Co2PdRhSe6 (R3) / r²SCAN / nearest neighbours (Co–Se) 2.38 Å / nearest neighbours (Rh–Se) 2.46 Å / nearest neighbours (Pd–Se) 2.52 Å
MoPt$_{12}$Zn$_{3}$ (P4/mmm, no. 123) / r²SCAN / states at the Fermi level 0.81 per eV per atom
EuAgIn (Imm2, no. 44) / r²SCAN / electrons per atom (filled shells, In 5s) 1.2 / band centre from the Fermi level (filled shells, In 5s) -5.60 eV / electrons per atom (filled shells, In 5p) 2.4 / band centre from the Fermi level (filled shells, In 5p) -1.82 eV
K$_{2}$Pu$_{2}$O$_{7}$ (C2/c, no. 15) / r²SCAN / electron density of states mass 5.4 m_e / effective density of conduction states at 300 K 3.1e+20 per cm³ / distance to the next conduction band of its spin 0.12 eV / distance to the conduction bottom of the other spin 0.76 eV / hole mass 3.1 m_e / hole density of states mass 2.9 m_e
Ba$_{2}$Pt$_{2}$Cu (Immm, no. 71) / r²SCAN / electrons per atom (filled shells, Ba 5p) 6.0 / band centre from the Fermi level (filled shells, Ba 5p) -13.93 eV / electrons per atom (filled shells, Pt 5d) 9.4 / band centre from the Fermi level (filled shells, Pt 5d) -2.96 eV / electrons per atom (filled shells, Cu 3d) 9.8 / band centre from the Fermi level (filled shells, Cu 3d) -2.63 eV
Mg$_{2}$AlSn (P2$_{1}$/m, no. 11) / r²SCAN / mean Bader charge (Mg) 1.50 e / mean Bader charge (Al) -0.67 e / mean Bader charge (Sn) -2.33 e
Y2Cr4Co3C3 (C2/c) / r²SCAN / field gradient Vzz (Y) 5.23 ×10²¹ V/m² / field gradient's asymmetry (Y) 0.34
rhombohedral K4Y3USe8 (R-3m, no. 166) / r2SCAN+rVV10 / other spins edge below the valence band top 2.07 eV / other spins edge above the conduction band bottom 0.13 eV
YSc$_{2}$N$_{3}$ (Immm, no. 71) / r²SCAN / mean electron effective mass 0.24 m_e
YMg$_{6}$Ag$_{4}$ (P$\bar{6}$m2, no. 187) / r²SCAN / electrons per atom (filled shells, Y 4d) 2.4 / band centre from the Fermi level (filled shells, Y 4d) -1.28 eV / electrons per atom (filled shells, Ag 4d) 9.9 / band centre from the Fermi level (filled shells, Ag 4d) -5.37 eV
Fr$_{5}$IBr$_{4}$ (Immm, no. 71) / r2SCAN+rVV10 / electrons per atom (filled shells, I 5p) 5.7 / band centre from the valence band top (filled shells, I 5p) -0.37 eV / electrons per atom (filled shells, Br 4p) 5.8 / band centre from the valence band top (filled shells, Br 4p) -0.75 eV
HfZr$_{2}$InN (P4/mmm, no. 123) / r²SCAN / interband ε2 (3 eV) 18 / interband ε2 (5 eV) 8.4
Rb$_{4}$PbBr$_{6}$ (R$\bar{3}$c, no. 167) / r2SCAN+rVV10 / electron density of states mass 2.7 m_e / effective density of conduction states at 300 K 1.1e+20 per cm³ / distance to the next conduction band 0.00 eV / hole mass 3.8 m_e / hole density of states mass 4.7 m_e / effective density of valence states at 300 K 2.5e+20 per cm³
CaLa$_{2}$RhO$_{6}$ (P2$_{1}$/c, no. 14) / r²SCAN / electrons per atom (filled shells, La 5d) 1.2 / band centre from the valence band top (filled shells, La 5d) -3.47 eV / electrons per atom (filled shells, La 4f) 0.2 / band centre from the valence band top (filled shells, La 4f) -2.55 eV / electrons per atom (filled shells, Rh 4d) 6.9 / band centre from the valence band top (filled shells, Rh 4d) -3.37 eV
TiZn$_{2}$Si (P4/mmm, no. 123) / r²SCAN / volume 14.0 Å³/atom
Ag$_{4}$Au$_{4}$In (I4/mmm, no. 139) / r²SCAN / interband ε2 (0.5 eV) 116 / interband ε2 (0.75 eV) 37 / interband ε2 (1 eV) 20 / interband ε2 (1.25 eV) 8.8 / interband ε2 (1.5 eV) 5.7 / interband ε2 (2 eV) 3.4
CaScPdPt (F$\bar{4}$3m, no. 216) / r²SCAN / absorption of a small sphere in water (400 to 700 nm) 33 μm²/μm³ / absorption of a small sphere in water (700 to 1350 nm) 5.4 μm²/μm³
C$_{30}$H$_{22}$ (P$\bar{1}$, no. 2) / r2SCAN+rVV10 shifted to the HSE06 gap / onset of direct absorption at 1 per μm 3.90 eV / theoretical onset above band gap 0.08 eV / onset of direct absorption at 10 per μm 3.90 eV / direct absorption at 589 nm 0.00 per μm / efficiency of an ideal solar cell 0.5 μm thick by direct absorption 0.1 %
CaZr2IrO8 (Cmmm) / r2SCAN shifted to the HSE06 gap / refractive index at 589 nm (along a) 4.41 / refractive index at 589 nm (along b) 3.83 / refractive index at 589 nm (along c) 3.04
Ti$_{5}$ZnSb$_{3}$ (P6$_{3}$/mcm, no. 193) / r²SCAN / nearest neighbours (Ti–Zn) 2.60 Å / nearest neighbours (Ti–Ti) 2.75 Å / nearest neighbours (Ti–Sb) 2.79 Å
LuFeC$_{2}$ (Amm2, no. 38) / r²SCAN / unscreened plasma energy of free electrons 3.38 eV / least unscreened plasma energy over polarisations 2.58 eV / lowest plasmon 17.97 eV / sunlight absorbed by an opaque piece 57 % / daylight through a 10 nm film 35 % / width of hyperbolic range 0.00 eV
KCuS (Pnma) / r2SCAN + SOC / valence spin splitting 0.00 meV / valence spin splitting coefficient α 0.00 eV Å / conduction spin splitting 0.00 meV / conduction spin splitting coefficient α 0.00 eV Å
KLaSi(CN2)4 (P21212) / r²SCAN / electron density of states mass 8.3 m_e / effective density of conduction states at 300 K 5.9e+20 per cm³ / distance to the next conduction band 0.00 eV / hole mass 4.1 m_e / hole density of states mass 4.5 m_e / effective density of valence states at 300 K 2.4e+20 per cm³
InSn4Te5 (R-3m) / r2SCAN+rVV10 / elastic constant (C11) 77.7 GPa / elastic constant (C12) 25.2 GPa / elastic constant (C13) 36.6 GPa / elastic constant (C33) 67.5 GPa / elastic constant (C44) 39.9 GPa / elastic constant (C14) 18.9 GPa